Calculated properties

DFT (r2SCAN) predicts that wurtzite Si0.5Ge0.5 in P6_3mc has a cell volume per atom of 21 Å3/atom. DFT-PBEsol gives MgCdZnO3 in P3m1 ((11-20) biaxial strain, ε = -2%) a conduction-band effective mass of 0.21 mₑ. PBE+U predicts that LiMnF3 in P6322 has a magnetic moment per atom of 0.0 μ_B/atom. DFT (r2SCAN) predicts that SrPbZr2O6 in P4/mmm has a cell volume per atom of 14 Å3/atom.